Simulation summary

ordered BaAl<sub>2</sub>Si<sub>1.5</sub>Ge<sub>0.5</sub> (space group C222, No. 21), substitutional Sb impurity at the Si site (SbSi) (5-fold site), on 1 of 9 sublattice sites / SevenNet-0 (machine-learned potential) (remark: doubtful: it relaxed to a cell whose proportions differ from the given one's by over 8%) / substitution energy -0.19 eV
MnSnSe<sub>4</sub> (space group P2/m, No. 10), 2D slab, 2-layer stack / TASK / ionisation energy 5.87 eV
MoV<sub>4</sub>SSe<sub>9</sub> (space group R3m, No. 160) / PBEsol+DMFT / largest local d moment surviving at long times in the paramagnet 0.648 Bohr magnetons / highest instantaneous on-site magnetic moment of the d electrons 1.901 Bohr magnetons
(110) NiAl<sub>5</sub> surface (space group P4/mmm, No. 123), 7.9 Å slab / DFT (r2SCAN) / work function 4.51 eV